DFT results

Formula & Space group & Case & Functional & Lowest optical phonon frequency at Γ (imaginary shown as negative) [cm-1] \\
\hline
HgCdSTe & P3m1 & +2% biaxial strain in the (0001) plane & PW91 & 23.17 \\
CuBr-V & - & at 6 GPa & PBE & 35.41 \\
MoSSe & P$\bar{6}$m2 & +2% biaxial strain in the (0001) plane, other dimensions held & PBE+D3(BJ) & 28.81 \\
hafnium molybdenum oxide (HfMoO$_{5}$) & C2/m & - & PET-OMat-S (machine-learned potential) & 52.83 \\
lanthanum yttrium titanium oxide (LaYTi$_{2}$O$_{6}$) & Fm$\bar{3}$m & - & MACE-MPA-0 (machine-learned potential) & -218.4 \\
silver lead arsenide (AgPbAs) & P4$_{2}$/mmc & at 1.5 GPa & SevenNet-l3i5 (machine-learned potential) & -49.32 \\
vacancy-ordered double perovskite PtRb$_{2}$I$_{6}$ & - & - & PET-MAD-S 1.6+D3(BJ) (machine-learned potential) & 12.33 \\
lanthanum iron silicide (LaFeSi) & P4/nmm & -1% uniaxial strain along [110] & MACE-MPA-0 (machine-learned potential) & 84.08 \\
α-GeTe & R3m & +2.4% uniaxial strain along [0001] & PET-MAD-S 1.6 (machine-learned potential) & 118.9 \\
Zn$_{3}$Hg$_{2}$S$_{4}$Se & R3m & - & PET-OMAD-S (machine-learned potential) & 21.50 \\
wurtzite CdSe & P63mc & +1.5% shear strain between [11-20] and [1-100] & bond-order (force field) & 53.56 \\
ordered ZnS$_{0.5}$Te$_{0.5}$ & R3m & +2.25% uniaxial strain along [0001], other dimensions held & PBEsol & 52.82 \\